Experiment gives unstrained MnSi (B20, P213) a saturation moment per atom of 0.2 μB (spontaneous moment per Mn; helimagnetic in zero field). When FeSi-type MnSi (+2.25% biaxial strain in the (001) plane, other dimensions held) is calculated with optB86b-vdW, the magnetic moment per atom is 0.50 μ_B/atom.
We ran r2SCAN on monoclinic ordered Co4Sn0.5Ge0.5 (C2/m) and found that its magnetic moment per atom is 1.31 μ_B/atom.
When tetragonal TmBi2O4Br (P4/mmm) (-1.5% biaxial strain in the (001) plane) is calculated with r2SCAN, the magnetic moment per atom is 0.25 μ_B/atom.
When tetragonal LaCoGe (P4/nmm) is calculated with PBEsol (remark: doubtful: it relaxed to a cell whose proportions differ from the given one's by over 8%), the magnetic moment per atom is 0.12 μ_B/atom.
When Fe2CoNi3 (P2/m) (on the lattice of Fe2CoPt3) is calculated with r2SCAN, the magnetic moment per atom is 1.76 μ_B/atom.
In experiments on unstrained Fe3Si (D0_3, Fm-3m), the saturation moment per atom is 1.15 μB (polycrystal, 300 K, MPMS magnetometry). When D03 Fe3Si (-3.6% uniaxial strain along [110]) is calculated with r2SCAN, the magnetic moment per atom is 1.70 μ_B/atom.
When VRuIr2O8 (Immm) is calculated with PBEsol+SOC, the magnetic moment per atom is 0.06 μ_B/atom.
We ran HSE06 on tetragonal K2FeGeTe4 (I-42m) (remark: doubtful: the cell isn't fully relaxed) and found that its magnetic moment per atom is 0.50 μ_B/atom.